{"compound": "Li3Fe2O5", "space_group": "P-1", "method": "r2SCAN+U", "remark": "the magnetic order is undecided", "net magnetic moment [μB/atom]": 0.10}